CsCrS2O8 (P321) / PBE+U / ΔEf -2.10 eV/atom
InNbC2 (P63mc) / PBE / ΔEf 0.49 eV/atom
PtCuGa2 (P4/mmm) / PET-OMat-S (machine-learned potential) / ΔEf -0.29 eV/atom
Zr2Ti2VN5 (R-3m) / PBEsol / ΔEf -1.75 eV/atom
NaPbFe2F9 (C2/c) / PBE+U / ΔEf -2.75 eV/atom
Hf3Zr2O10 (I4/mmm) / LDA (remark: doubtful: it includes the strain energy of another functional's geometry) / ΔEf -3.89 eV/atom
CdZn3Te4 (P-4m2) / LDA (remark: doubtful: it includes the strain energy of another functional's geometry) / ΔEf -0.37 eV/atom
Pb2Bi2Te5 (R3m) / PET-OMAD-S (machine-learned potential) (remark: doubtful: it includes the strain energy of another functional's geometry) / ΔEf -0.24 eV/atom [observed: Pb2Bi2Te5 (P-3m1): formation enthalpy -225 kJ/mol]
Hf2TaC3 (I4/mmm) / WC / ΔEf -0.97 eV/atom
LiAuCl2 (P4/mmm) / PBEsol / ΔEf -0.61 eV/atom
SnSi4Ge5 (Cm) / PBE / ΔEf 0.05 eV/atom
Fe4Co2PtNi (C2/m) / PBE / ΔEf -0.05 eV/atom
Ge2Sn (I4/mmm) / LDA (remark: doubtful: it includes the strain energy of another functional's geometry) / ΔEf 0.22 eV/atom
Nb2WRuO8 (Pmmm) / PBEsol / ΔEf -2.10 eV/atom
NbC (niobium carbide) (P-6m2) / PBE / ΔEf -0.20 eV/atom [observed: NbC (NaCl type, Fm-3m): formation enthalpy -33 kcal/mol (298 K)]
TiSn3O6 (P4/mmm) / SevenNet-l3i5 (machine-learned potential) / ΔEf -1.71 eV/atom
V2O5 (vanadium pentoxide) (C2/m) / LDA / ΔEf -2.41 eV/atom [observed: V2O5 (Pmmn): formation enthalpy -1552 kJ/mol (298 K)]
Sr3La3Ga2O10 (Fmm2) / MACE-MPA-0 (machine-learned potential) / ΔEf -2.85 eV/atom
TaWCN (Pmm2) / PBE / ΔEf -0.64 eV/atom
HfPtZr2Te8, freestanding sheet / AM05 / ΔEf -0.62 eV/atom
TiTaVSi6 (P2) / vdW-DF-cx (remark: doubtful: it includes the strain energy of another functional's geometry) / ΔEf -0.56 eV/atom
Cd2PI, freestanding sheet / PBE / ΔEf -0.28 eV/atom
Mg5S4Se (R3m) / r²SCAN (remark: doubtful: it includes the strain energy of another functional's geometry) / ΔEf -1.61 eV/atom
SiC (P63/mmc) / PBEsol / ΔEf 0.43 eV/atom [observed: SiC (cubic, beta, F-43m): formation enthalpy -65.3 kJ/mol, or -0.338 eV/atom (298.15 K)]